Calculated properties

Q: What does SCAN give for RbCrTeS (Cm) (remark: doubtful: it includes the strain energy of another functional's geometry)?
A: The energy of mixing from RbCrS2 and RbCrTe2 in the R3m structure is 65.75 meV/atom.